DFT results

Mg2AgBi (P4/mmm)
functional: r2SCAN
average Bader volume of Mg: 7.6 Å³
average Bader volume of Ag: 31.9 Å³
average Bader volume of Bi: 41.2 Å³